Calculated properties

Compound; Space group; Functional; Enthalpy of formation [eV/atom]
HfCd; P4/nmm, #129; r2SCAN; -0.10